Simulation summary

When a (100)-oriented surface of wurtzite-derived Mg2SbN3 (5.1 Å film) is calculated with PBEsol, the EA is 3.43 eV. When Sc2TiNbGe2 (P-4m2) is calculated with PBEsol, the density of electronic states g(E) within roughly 0.2 eV on either side of the Fermi level is 0.879 states/eV per atom, the isotropic shear modulus μ (Hill approximation) is 46.28 GPa, the Young's modulus E in the Hill approximation is 122.3 GPa, the elastic stiffness constant C11 is 140.2 GPa, the elastic stiffness constant C12 is 122.2 GPa and the elastic stiffness constant C13 is 67.75 GPa. We ran PET-MAD-S 1.6 (machine-learned potential) on a (100)-oriented surface of Cs2ZnSnTe4 (I-42m) (18.0 Å film) and found that its surface energy γ is 0.20 J m⁻². We ran PBEsol on Ta at the Mo position (TaMo) (15-fold site) in Mo3NiB3 (Cmcm) (1 in 18) and found that its density of electronic states g(E) within roughly 0.4 eV on either side of the Fermi level is 0.374 states/eV per atom. We ran r2SCAN on a slab cut parallel to the (0001) plane of CoPd (about 8 Å thick ({111} on the underlying cubic axes), with Ag for the outermost Pd) and found that its net magnetization is 0.90 Bohr magnetons per atom. We ran HSE06 on a (010)-oriented surface of CaRhZn (Pnma) (13.1 Å film) (remark: doubtful: it includes the strain energy of another functional's geometry) and found that its surface energy γ is 0.96 J m⁻². When Bi5AsSb2Se4Te8 (Pm) is calculated with r2SCAN+D3(BJ) (remark: doubtful: the cells may differ in a second way, such as a distortion that only some of them made, so their differences needn't come from the stated change), the alloy formation enthalpy from the R3m parent compounds Bi3SbSe2Te4 and As3SbSe2Te4 is 9.735 meV per atom. When a neutral interstitial Li atom (Li_i) in Mg3In2SnO8 (Cm) (28-atom cell, from the pure elements) is calculated with MS0 (remark: doubtful: it includes the strain energy of another functional's geometry), the ΔEf is -0.05 eV.